Calculated properties

* Al$_{3}$CuCa$_{3}$Ge$_{2}$ (space group P$\bar{6}$2m, no. 189): r2SCAN meta-GGA 3d orbital population per Cu atom (occupied states) 9.7, occupied Cu 3d band centre relative to E$_{F}$ -3.47 eV, 3p orbital population per Al atom (occupied states) 2.5, occupied Al 3p band centre relative to E$_{F}$ -3.07 eV, 4s orbital population per Ge atom (occupied states) 1.5, occupied Ge 4s band centre relative to E$_{F}$ -8.49 eV
* orthorhombic SiAs2 (space group Pbam): r2SCAN+rVV10 3p orbital population per Si atom (occupied states) 2.5, 4s orbital population per As atom (occupied states) 1.7, VBM-referenced center of mass of the occupied As 4s partial DOS -10.48 eV, 4p orbital population per As atom (occupied states) 3.4, VBM-referenced center of mass of the occupied As 4p partial DOS -3.22 eV
* AlGa$_{6}$Zn$_{5}$ (space group C2/m, no. 12): r2SCAN meta-GGA 3d orbital population per Zn atom (occupied states) 9.9, occupied Zn 3d band centre relative to E$_{F}$ -7.89 eV, 4s orbital population per Ga atom (occupied states) 1.4, occupied Ga 4s band centre relative to E$_{F}$ -6.07 eV, 4p orbital population per Ga atom (occupied states) 2.5, occupied Ga 4p band centre relative to E$_{F}$ -4.04 eV
* RbAtBr$_{4}$ (space group C2/c, no. 15): r2SCAN+rVV10 4p orbital population per Rb atom (occupied states) 6.0, VBM-referenced center of mass of the occupied Rb 4p partial DOS -9.72 eV, 6p orbital population per At atom (occupied states) 4.0, 4p orbital population per Br atom (occupied states) 5.4, VBM-referenced center of mass of the occupied Br 4p partial DOS -1.66 eV
* CrNi2Pd (space group P4/mmm): r2SCAN meta-GGA 3d orbital population per Cr atom (occupied states) 5.0, occupied Cr 3d band centre relative to E$_{F}$ -2.22 eV, 3d orbital population per Ni atom (occupied states) 8.8, occupied Ni 3d band centre relative to E$_{F}$ -1.87 eV, 4d orbital population per Pd atom (occupied states) 9.3, occupied Pd 4d band centre relative to E$_{F}$ -3.84 eV
* (NH$_{4}$)$_{2}$CdNi(SCN)$_{6}$ (space group P2$_{1}$/c, no. 14): r2SCAN+rVV10 4d orbital population per Cd atom (occupied states) 10, VBM-referenced center of mass of the occupied Cd 4d partial DOS -7.70 eV, 3d orbital population per Ni atom (occupied states) 8.2, VBM-referenced center of mass of the occupied Ni 3d partial DOS -1.78 eV, 2p orbital population per C atom (occupied states) 2.2, VBM-referenced center of mass of the occupied C 2p partial DOS -4.16 eV
* C8H11ClOPtS (space group P-1): r2SCAN+rVV10 2p orbital population per O atom (occupied states) 4.8, VBM-referenced center of mass of the occupied O 2p partial DOS -3.13 eV, 3p orbital population per S atom (occupied states) 2.4, VBM-referenced center of mass of the occupied S 3p partial DOS -6.34 eV, 3p orbital population per Cl atom (occupied states) 5.5, VBM-referenced center of mass of the occupied Cl 3p partial DOS -2.98 eV
* Ni$_{4}$Ca$_{2}$Ge$_{3}$P (space group P$\bar{4}$m2, no. 115): r2SCAN meta-GGA 3p orbital population per P atom (occupied states) 3.9, occupied P 3p band centre relative to E$_{F}$ -4.34 eV
* LaSr$_{15}$Ba$_{4}$ (space group P4/mmm, no. 123): r2SCAN meta-GGA 5p orbital population per Ba atom (occupied states) 6.0, occupied Ba 5p band centre relative to E$_{F}$ -14.66 eV, 5d orbital population per La atom (occupied states) 2.8, occupied La 5d band centre relative to E$_{F}$ -0.61 eV, 4f orbital population per La atom (occupied states) 0.030
* MgLa$_{3}$ (space group Imm2, no. 44): r2SCAN meta-GGA 5d orbital population per La atom (occupied states) 2.5, occupied La 5d band centre relative to E$_{F}$ -0.93 eV, 4f orbital population per La atom (occupied states) 0.1, occupied La 4f band centre relative to E$_{F}$ -0.60 eV
* Co$_{2}$MgB$_{2}$ (space group Fddd, no. 70): r2SCAN meta-GGA 3d orbital population per Co atom (occupied states) 7.9, occupied Co 3d band centre relative to E$_{F}$ -2.38 eV, 2p orbital population per B atom (occupied states) 2.7, occupied B 2p band centre relative to E$_{F}$ -3.82 eV
* NbTa$_{2}$P (space group Cmcm, no. 63): r2SCAN meta-GGA 5d orbital population per Ta atom (occupied states) 4.1, occupied Ta 5d band centre relative to E$_{F}$ -2.74 eV, 4d orbital population per Nb atom (occupied states) 4.3, occupied Nb 4d band centre relative to E$_{F}$ -2.52 eV, 3p orbital population per P atom (occupied states) 3.5, occupied P 3p band centre relative to E$_{F}$ -5.49 eV